Simulation summary

* RuTi [Pm-3m], Sb on Ru's site: PBEsol on r2SCAN geometries (remark: not checked against measurements) solution energy (against bulk Sb and bulk Ru) 2.00 eV
* Mo3Si (molybdenum silicide) [Pm-3n, #223], zinc at the molybdenum position (Zn_Mo): PBEsol on r2SCAN geometries (remark: not checked against measurements) solution energy (against bulk Zn and bulk Mo) 1.93 eV
* Ta2AlC (tantalum aluminum carbide) [P6_3/mmc, #194], yttrium at the aluminum position (Y_Al): RPBE on r2SCAN geometries (remark: not checked against measurements) solution energy (against bulk Y and bulk Al) 1.87 eV
* SiOₓ glass (x = 1.5, simulated as Si44O66), one HF molecule, min.-energy site, 1 cell, d(center–nearest atom) = 2.51 Å in pristine glass, min. contact d(H···O) = 1.59 Å: PBE0-D3(BJ) on r2SCAN+rVV10 geometries (remark: not checked against measurements; the glass is a bond-switching model) solution energy (from the free gas, negative if bound) -0.44 eV
* Ti3SiC2 [P6_3/mmc, #194], zinc at the titanium position (Zn_Ti), energetically preferred site among the inequivalent ones: PBEsol on r2SCAN geometries (remark: not checked against measurements) solution energy (against bulk Zn and bulk Ti) 3.81 eV
* TiSi2 (titanium silicide) [Cmcm, #63], V_Si–Br complex, most favorable of the nonequivalent Si sites, Br surrounded by 4 Ti and 8 Si, counting the cost of creating the vacancy, chemical potentials of Br from gaseous Br2 and of Si from its elemental phase: RPBE on rescaled r2SCAN geometries (remark: not checked against measurements) solution energy (without zero-point energy) 3.24 eV, solution energy (with zero-point energy from r2SCAN) 3.26 eV
* Mo-Al compound Mo3Al [Pm-3n, #223], silver at the molybdenum position (Ag_Mo): RPBE on r2SCAN geometries (remark: not checked against measurements) solution energy (against bulk Ag and bulk Mo) 2.39 eV
* Ti2CN [I41/amd], interstitial Be, an ordered alloy: RPBE on r2SCAN geometries (remark: not checked against measurements) solution energy (against bulk Be) 3.15 eV
* an extra In atom in amorphous La2O3, charge +2, Fermi level at mid-gap, mean over cells' lowest sites: r2SCAN (remark: not checked against measurements; a learned potential made the glass; an electronic state is unsure; the glass settled further in some cells) solution energy (against bulk In) 0.28 eV, solution energy (against a free In atom) -2.12 eV
* MoSi2 [I4/mmm], Fe on Si's site: optB86b-vdW on r2SCAN geometries (remark: not checked against measurements; may not be converged with the cell's size) solution energy (against bulk Fe and bulk Si) 2.00 eV
* Sc-Al compound ScAl [Pm-3m, #221], titanium at the aluminum position (Ti_Al): RPBE on r2SCAN geometries (remark: not checked against measurements) solution energy (against bulk Ti and bulk Al) 0.39 eV
* extra Ni atom in low-density amorphous SiO2, q = -1 e, Fermi level in mid-gap, arithmetic mean over the global-minimum sites of the cells: PBEsol on r2SCAN geometries (remark: not checked against measurements; the glass is a bond-switching model) solution energy (against bulk Ni) 5.03 eV, solution energy (against a free Ni atom) -0.43 eV
* single Ca impurity atom in a borosilicate glass of composition four B to 15 Si, q = +2 e, Fermi level in mid-gap, arithmetic mean over the global-minimum sites of the cells: HSE06 on r2SCAN geometries (remark: not checked against measurements; the glass is a bond-switching model) solution energy (against a free Ca atom) -3.82 eV
* W2C [P-31m], Mn on C's site, the lowest of the inequivalent sites, rich limits set by the pure elements or spontaneous vacancies, ignoring other compounds: RPBE on r2SCAN geometries (remark: not checked against measurements) solution energy (W-rich, Mn from bulk Mn) 3.43 eV, solution energy (C-rich, Mn from bulk Mn) 3.53 eV
* RuO2 (ruthenium oxide) [P4_2/mnm, #136], V_Ru–S complex, S uptake from H2S with H2 evolution, at a site bordered by 3 O, counting the cost of creating the vacancy by moving one Ru to its elemental phase: r2SCAN (remark: not checked against measurements; run without spin, though r2SCAN would give the crystal moments) solution energy (without zero-point energy) 2.91 eV, solution energy (with zero-point energy) 2.86 eV
* TaSi2 [P6222], interstitial B, most stable site, B next to 4 Si and 4 Ta, B taken from α-rhombohedral B: RPBE on rescaled r2SCAN geometries (remark: not checked against measurements) solution energy (without zero-point energy) 1.60 eV
* NbC (niobium carbide) [Fm-3m, #225], chlorine at an interstitial site (Cl_i), ground-state site, Cl source: HCl, by-product: H2: PBEsol on rescaled r2SCAN geometries (remark: not checked against measurements; the defect's cell may have distorted, which slightly raises its energy; the small cell strains the interstitial, raising its energy) solution energy (without zero-point energy) 7.56 eV, solution energy (with zero-point energy from r2SCAN) 7.57 eV
* single Ge interstitial in amorphous SiOₓ, x = 1.5, q = +1 e, Fermi level in mid-gap, arithmetic mean over the global-minimum sites of the cells: DD-PBE0 on r2SCAN geometries (remark: not checked against measurements; the glass is a bond-switching model; charge or spin leaves the guest in some cells) solution energy (against a free Ge atom) -0.38 eV
* TaN (tantalum nitride) [P-6m2, #187], hafnium at the tantalum position (Hf_Ta), Δμ_i ≤ 0 and vacancy E_f ≥ 0 as the only bounds on the rich limits, no limits from other compounds: PBEsol on r2SCAN geometries (remark: not checked against measurements) solution energy (Ta-rich, Hf from bulk Hf) -0.31 eV, solution energy (N-rich, Hf from bulk Hf) -2.98 eV
* amorphous SiOₓ with x = 1.75 (modelled as Si40O70), one N2 molecule, at one cell's lowest site, centred 3.4 Å from the nearest atom of the undisturbed glass, closest contact N to O 3.31 Å: r2SCAN on r2SCAN+rVV10 geometries (remark: not checked against measurements; the glass is a bond-switching model) solution energy (from the free gas, negative if bound) -0.10 eV
* WSi2 (tungsten silicide) [I4/mmm, #139], V_W–N complex, N neighboring 4 Si, incl. W vacancy formation, μ_N from N2(g), μ_W from pure W: PBEsol on rescaled r2SCAN geometries (remark: not checked against measurements; vacancy energies converge slowly with the cell's size in this crystal) solution energy (without zero-point energy) 3.58 eV, solution energy (with zero-point energy from r2SCAN) 3.60 eV
* interstitial W impurity in carbon-doped silicon oxide (SiCOH) with 2 CH3 per 3 Si, defect charge 0, energetically preferred site of each cell, arithmetic mean over cells: r2SCAN+rVV10 on r2SCAN geometries (remark: not checked against measurements; the glass is a bond-switching model) solution energy (against bulk W) 5.04 eV, solution energy (against a free W atom) -3.31 eV
* RuSi [Pm-3m], Ca on Ru's site: RPBE on r2SCAN geometries (remark: not checked against measurements; may not be converged with the cell's size) solution energy (against bulk Ca and bulk Ru) 4.05 eV
* glassy GeSe, one N2 molecule, min.-energy site, 1 cell, d(center–nearest atom) = 3.34 Å in pristine glass, min. contact d(N···Ge) = 3.35 Å: r2SCAN on r2SCAN+rVV10 geometries (remark: not checked against measurements; a learned potential made the glass) solution energy (from the free gas, negative if bound) 0.04 eV
* Zr [P63/mmc], interstitial Ir: r2SCAN (remark: not checked against measurements) solution energy (against bulk Ir) 0.09 eV
* Ni3Si [Pm-3m], Fe on Ni's site, rich limits set by the pure elements or spontaneous vacancies, ignoring other compounds: RPBE on r2SCAN geometries (remark: not checked against measurements) solution energy (Ni-rich, Fe from bulk Fe) 0.52 eV, solution energy (Si-rich, Fe from bulk Fe) -0.05 eV
* Au-Al compound AuAl2 [Fm-3m, #225], cobalt at the gold position (Co_Au), Δμ_i ≤ 0 and vacancy E_f ≥ 0 as the only bounds on the rich limits, no limits from other compounds: RPBE on r2SCAN geometries (remark: not checked against measurements) solution energy (Au-rich, Co from bulk Co) 0.10 eV, solution energy (Al-rich, Co from bulk Co) -1.15 eV
* glassy GeO2, one H2 molecule, min.-energy site, 1 cell, d(center–nearest atom) = 2.91 Å in pristine glass, min. contact d(H···O) = 2.69 Å: r2SCAN on r2SCAN+rVV10 geometries (remark: not checked against measurements; a learned potential made the glass) solution energy (from the free gas, negative if bound) -0.03 eV
* a-SiO2 with one OH per six Si and one extra Ir atom, q = -1 e, Fermi level in mid-gap, arithmetic mean over the global-minimum sites of the cells: r2SCAN (remark: not checked against measurements; the glass is a bond-switching model) solution energy (against bulk Ir) 4.72 eV, solution energy (against a free Ir atom) -2.38 eV
* Ta2N [P-31m], interstitial Br, most stable site, Br next to 6 Ta and 3 N, host Ta/N displaced off the lattice sites, Br taken from HBr with release of H2: RPBE on rescaled r2SCAN geometries (remark: not checked against measurements; the lowest interstitial has a host atom off its site, which may take a high barrier to reach; in the undisturbed crystal it would dissolve less, bind to vacancies more strongly and perhaps move faster; the small cell strains the interstitial, raising its energy) solution energy (without zero-point energy) 8.33 eV, solution energy (with zero-point energy from r2SCAN) 8.35 eV
* Ti-Al compound TiAl3 [I4/mmm, #139], vanadium at the aluminum position, most stable of the symmetry-inequivalent sites, chemical-potential limits from the pure elements or the onset of spontaneous vacancies, other compounds neglected: optB86b-vdW on r2SCAN geometries (remark: not checked against measurements) solution energy (Ti-rich, V from bulk V) 0.31 eV, solution energy (Al-rich, V from bulk V) 0.84 eV
* RuAl [Pm-3m], I trapped at a vacancy of Ru, I next to 7 Ru and 7 Al, one Al atom moved from its own site to a site of Ru, including the vacancy's formation, I taken from I2 gas, removed Ru referred to the pure element: r2SCAN (remark: not checked against measurements) solution energy (without zero-point energy) 3.89 eV, solution energy (with zero-point energy) 3.92 eV